- silicon (110) passivated with hydrogen except at the sites involved, reaction F* + H* → HF(g) (recombinative desorption) at two bonded surface atoms (Si-F and Ge-H), A_cell = 1.25 nm²: r2SCAN+rVV10 (remark: this method missed its lab check on barriers) reaction barrier 2.79 eV, E_a,rev (from adsorbed products) 0.16 eV, overall barrier E_b (biggest climb from any state to a downstream state, up to and including desorption) 2.89 eV
- bare Si(100) with tilted surface dimers in a p(2×2) arrangement, etch step COF2(g) → COF (on 2 Si) + F (on 1 Si) (COF2 breaking its C-F bond), 1.18 nm² slab cell: r2SCAN+rVV10 (remark: not checked against measurements) activation energy from the adsorbed state 0.43 eV, transition-state energy relative to the separated reactants -1.18 eV, E_a,rev 1.94 eV
- α-cristobalite SiO2(101) surface with 2.4 trimethylsiloxy groups/nm² and 2.4 OH/nm², etch step (*O)Si(CH3)3 + HBr(g) → (*O)SiBr(CH3)2 + CH4(g) (HBr replacing CH3), 1.63 nm² slab cell: ωB97M-V//r2SCAN+rVV10 with a CCSD(T) cluster correction (remark: r2SCAN+rVV10 missed its lab check on barriers) activation energy from the adsorbed state 1.59 eV, transition-state energy relative to the separated reactants 1.23 eV, E_a,rev (from the adsorbed products) 2.57 eV, largest cumulative energy rise from any state to a later one on the reaction and desorption pathway 1.59 eV